Sc6Rh7Al16 in Fm-3m was studied in r2SCAN meta-GGA, where its formation energy equals -0.90 eV/atom.
Within r2SCAN meta-GGA, tetragonal CaMg2Au2 in I4/mmm is found to have a mean Bader atomic volume of calcium of 15.2 Å^3, a mean Bader atomic volume of magnesium of 7.2 Å^3 and a mean Bader atomic volume of gold of 40.8 Å^3.
Within r2SCAN+U, Fe2AlO4 in I-4m2 is found to have a mean Bader atomic volume of iron of 8.0 Å^3, a mean Bader atomic volume of aluminum of 3.7 Å^3 and a mean Bader atomic volume of oxygen of 12.9 Å^3.
V6PtGe in Pm-3 was studied in r2SCAN meta-GGA, where its R at λ = 450 nm equals 61 %, its R at λ = 550 nm equals 65 %, its R at λ = 633 nm equals 68 % and its R at λ = 650 nm equals 68 %.
tetragonal MnSe in P4/nmm was studied in r2SCAN+rVV10, where its hole effective mass m_h* in the (001) plane equals 1.1 m₀ and its hole effective mass along the c axis equals 0.67 m₀.
monoclinic Fe2Pd8Sn in C2/m was studied in r2SCAN meta-GGA, where its electron occupation of the 5p subshell per tin atom equals 2.6 and its normalized first moment of the occupied Sn 5p projected density of states about E_F equals -4.07 eV.
PtCuAg in P3m1 was studied in r2SCAN meta-GGA, where its worst-axis ρ_0λ equals 13.6 ×10⁻¹⁶ Ω m².
monoclinic WRuB in C2/m was studied in r2SCAN meta-GGA, where its mean Bader atomic volume of tungsten equals 13.2 Å^3, its mean Bader atomic volume of ruthenium equals 14.4 Å^3 and its mean Bader atomic volume of boron equals 7.0 Å^3.
Within r2SCAN meta-GGA, PdAsSe in P213 is found to have a mean atoms-in-molecules (AIM) charge on Pd of 0.05 e, a mean atoms-in-molecules (AIM) charge on As of 0.28 e and a mean atoms-in-molecules (AIM) charge on Se of -0.33 e.
Within r2SCAN+rVV10 shifted to the HSE06 gap, monoclinic Rb2PaNp2Se6 in C2/m is found to have a refractive index at 589 nm normal to the ab plane of 2.18, a refractive index along the b axis at 589 nm of 2.64 and a RI at 589 nm (along a) of 3.08.
Within r2SCAN meta-GGA, tetragonal La3WN5 in I4/mcm is found to have a mean Bader atomic volume of lanthanum of 18.9 Å^3, a mean Bader atomic volume of tungsten of 11.6 Å^3 and a mean Bader atomic volume of nitrogen of 14.8 Å^3.
Within r2SCAN meta-GGA, monoclinic Ba2InSn2 in C2/m is found to have a C11 of 46.1 GPa, a C12 of 23.5 GPa, a C13 of 13.8 GPa, a C22 of 58.2 GPa, a C23 of 18.6 GPa and a C33 of 71.6 GPa.